Calculated properties

Compound, Space group, System, Functional, Substitution energy [eV]
CoIn8Y2, "Cmmm, No. 65", "Hf_{Y} center, 1 in 6", HSE06, 1.6